First-principles data

Formula, Method, Remark, Result
"amorphous Ag–Ge–Te–Se (10 at.% Ag, 20 at.% Ge, 40 at.% Te and 30 at.% Se)", r2SCAN+rVV10, a learned potential made the glass, density 5.444 g/cm³; Young's modulus 23.5 GPa; mean coordination 3.02; mean bond length 2.639 Å; formation energy -0.0260 eV/atom
amorphous In0.11Sn0.07Te0.3Se0.52, r2SCAN+rVV10, a learned potential made the glass, density 5.311 g/cm³; Young's modulus 22.8 GPa; mean coordination 2.74; mean bond length 2.660 Å; formation energy -0.167 eV/atom
amorphous Si70Al30 oxynitride with 26% N, r2SCAN+rVV10, a learned potential made the glass, density 2.728 g/cm³; Young's modulus 128 GPa; mean coordination of the cations 4.06; mean bond length 1.710 Å; formation energy -2.45 eV/atom
amorphous Sb0.55P0.15Te0.3, r2SCAN+rVV10, a learned potential made the glass, density 5.753 g/cm³; Young's modulus 27.6 GPa; mean coordination 2.86; mean bond length 2.800 Å; formation energy 0.0869 eV/atom
amorphous Si0.5B0.26P0.24O1.99, r2SCAN+rVV10, a learned potential made the glass, density 2.277 g/cm³; Young's modulus 56.1 GPa; mean coordination of the cations 3.82; mean bond length 1.546 Å; formation energy -2.67 eV/atom
amorphous Ge0.1As0.05Te0.4Se0.45, r2SCAN+rVV10, a learned potential made the glass, density 4.940 g/cm³; Young's modulus 17.1 GPa; mean coordination 2.34; mean bond length 2.555 Å; formation energy 0.00216 eV/atom
amorphous Ge0.09Te0.41S0.5, r2SCAN+rVV10, a learned potential made the glass, density 4.102 g/cm³; Young's modulus 17.5 GPa; mean coordination 2.29; mean bond length 2.435 Å; formation energy 0.0186 eV/atom
amorphous As39Ge21S40, a learned potential, -, density 3.544 g/cm³; number density 37.25 atoms/nm³; mean coordination 2.805
amorphous Ni0.83Ti0.17, DFT (r2SCAN), a learned potential made the glass, density 8.276 g/cm³; mean coordination 12.2; mean bond length 2.522 Å; formation energy -0.140 eV/atom
amorphous Si31Al25Y24B20 oxide, r2SCAN+rVV10, a learned potential made the glass, density 3.208 g/cm³; Young's modulus 83.0 GPa; mean coordination of the cations 4.52; mean bond length 1.878 Å; formation energy -3.15 eV/atom
amorphous Sb21Ge13Ag5Se61, r2SCAN+rVV10, a learned potential made the glass, density 5.062 g/cm³; Young's modulus 21.0 GPa; mean coordination 2.78; mean bond length 2.557 Å; formation energy -0.172 eV/atom
amorphous Sn9Ge5Se86, r2SCAN+rVV10, a learned potential made the glass, density 4.341 g/cm³; Young's modulus 12.8 GPa; mean coordination 2.30; mean bond length 2.433 Å; formation energy -0.0523 eV/atom